Computed values

[r2SCAN ΔSCF on HSE06 geometries] amorphous HfO₂ on an amorphous InGa₃Zn₂O₈ substrate, O atom (bonded to 1 H at 0.97 Å, 1 Ga at 1.95 Å, 1 Hf at 2.25 Å and 1 In at 2.29 Å; bonded to the added H; 2.0 Å into the amorphous InGa3Zn2O8 from the interface) at a Ga vacancy with added 3 H (charge 0; 2.5 Å into the amorphous InGa3Zn2O8 from the interface) in a stack (remark: atoms' shifts narrowly missed their lab check; one small model of the interface): change in the same atom's O 1s binding energy on introducing the defect = 1.15 eV
[binary-encounter-Bethe (BEB) theory on G0W0 levels//ωB97X-D3(BJ)] gaseous GeH2FCl, name: chlorofluorogermane (remark: not checked against measurements): electron-impact total ionization cross section (TICS) at 200 eV = 6.36 Å², electron-impact total ionization cross section (TICS) at 500 eV = 3.78 Å², electron-impact total ionization cross section (TICS) at 1000 eV = 2.30 Å²
[LAK ΔSCF on r2SCAN geometries] indium gallium oxide (amorphous, 1 In per 2 Ga), O atom (neighbours Ga at 1.88 Å (which has 5 O), In at 2.06 Å (6 O), In at 2.17 Å (6 O); 3.12 Å from the defect) at an O vacancy (charge 0; the missing O was bonded to 3 Ga; nearest metals Ga at 1.5 Å, Ga at 1.5 Å, Ga at 2.4 Å, Ga at 3.0 Å and Ga at 3.0 Å) (remark: not checked against measurements; a learned potential made the glass): ΔBE(O 1s) relative to the O mean in the defect-free film = -0.97 eV
[PBEsol ΔSCF on r2SCAN+rVV10 geometries] bare (-111) surface of monoclinic ZrO₂, surface Zr atom (bonded to 6 O, and to O of the adsorbate; 1.1 Å below the adsorbate-free surface's top heavy atom) beside intact adsorbed SiMe3(OMe), surface concentration Γ = 0.75 nm⁻² (remark: its lab check passed, but had no case like this; at best metastable, as a reacted form is lower; less sure for a transition metal in a compound): Zr 3d5/2 binding energy shift relative to the substrate peak = 0.25 eV